Compound  Space group  Case  Functional  Remark  Result
bare a-Al$_2$O$_3$  -  reaction AlCl3(py)2* + 3 H* (on O) → Al vacancy holding 3 H + AlCl3(py)2(g) (py = pyridine) at a top Al atom (originally bonded to 3 O), A = 1.11 nm² per surface cell  r2SCAN+rVV10  not checked against measurements; a state may be metastable; crowded by its periodic images; one patch of a glass that a learned potential made  desorption energy of the etch product 2.37 eV
amorphous indium-zinc oxide (1:3 In:Zn)  -  Zn atom (bonded to 4 O; 3.93 Å from the defect) at an O vacancy (charge +2; the missing O was bonded to 1 In and 3 Zn; nearest metals In at 2.1 Å, Zn at 2.3 Å, Zn at 2.7 Å, Zn at 3.1 Å and Zn at 3.2 Å)  LAK on r2SCAN geometries  such values missed their lab check; a learned potential made the glass  quadrupole coupling C_Q of ⁶⁷Zn 14.1 MHz
Ni$_2$Si  Pnma  single Ni self-diffusion hop by the vacancy mechanism, migration path of length 2.61 Å and fractional vector [0.37, 0, 0.27], initial site Ni 4c with closest neighbor Si at 2.32 Å, final site Ni 4c with closest neighbor Si at 2.29 Å  LAK + a wind-force scattering model  the same calculation in r2SCAN missed its lab check; its sign is often wrong in transition metals  electron-wind coefficient K, the wind's effective charge times the resistivity (negative if pushed along the electron flow) (current along the jump) -77 μΩ cm
gaseous Ir(acac)  -  name: (acetylacetonato)iridium  r2SCAN-D4//ωB97X-D3(BJ)  not checked against measurements; a ground state's spin is unsure; an electronic state is unsure; not a one-electron transition, so may not be a spectrum's first strong band  anion vertical detachment energy 1.54 eV
gaseous BH3  -  name: borane  binary-encounter-Bethe (BEB) theory on Hartree-Fock orbitals with an ωB97M-V threshold  not checked against measurements  total electron-impact ionization cross section at 15 eV 0.312 Å²; total electron-impact ionization cross section at 20 eV 1.12 Å²; total electron-impact ionization cross section at 30 eV 2.32 Å²; total electron-impact ionization cross section at 50 eV 3.14 Å²; total electron-impact ionization cross section at 70 eV 3.24 Å²; total electron-impact ionization cross section at 100 eV 3.07 Å²
bare Ge(100) p(2×2) surface with tilted dimers  -  surface Ge atom (bonded to 2 Ge, and to 2 O of the adsorbate; 0.7 Å below the adsorbate-free surface's top heavy atom; one of 2 alike) beside reacted O2 (split into 2 × O (on Ge)), adsorbed at an areal density of 0.78/nm²  r2SCAN ΔSCF on r2SCAN+rVV10 geometries  a 3p hole stands in for the 3d one; other products may be lower  core-level Ge 3d5/2 binding energy (from the vacuum level of the adsorbate-free surface, calibrated to one measured line) 34.59 eV; core-level Ge 3d5/2 binding-energy shift (relative to the substrate's own line) 0.79 eV; initial-state part of the Ge 3d5/2 shift (relative to the substrate's own line) 0.36 eV; final-state (screening) part of the Ge 3d5/2 shift (relative to the substrate's own line) 0.43 eV
the gas-phase dissociative electron attachment e⁻ + HCOCl → HCO + Cl⁻  -  -  ωB97M-V//ωB97X-D3(BJ)  not checked against measurements  thermochemical threshold energy at 0 K -0.04 eV
a-InGaZnO$_4$  -  O atom (neighbours Zn at 2.02 Å (which has 4 O), In at 2.11 Å (5 O), In at 2.12 Å (5 O), In at 2.27 Å (5 O); 2.54 Å from the defect) at an O vacancy (charge +2; the missing O was bonded to 3 In; nearest metals In at 2.1 Å, In at 2.2 Å, In at 2.2 Å, Zn at 3.0 Å and In at 3.2 Å)  r2SCAN with half a core hole  such values missed their lab check; a learned potential made the glass  shift of the onset of the O K-edge absorption (relative to the same atom without the defect) -0.61 eV; shift of the centroid of the O K-edge absorption (relative to the same atom without the defect) -0.45 eV